Computed values

amorphous silica–PtTi interface / r2SCAN meta-GGA (remark: a learned potential made the glass) / effective work function 4.012 eV / work function of the parted electrode 3.698 eV